Calculated properties

HSE06 run on tetragonal Li2BaTe2 [I4/mmm] finished: calculated Eg = 2.03 eV
r²SCAN run on Zn2TaN3 [Cmc21] finished: crystallographic density Dx = 7.78 g/cc, energy relative to competing phases = -107 meV/atom, E_coh per atom = 4.90 eV per atom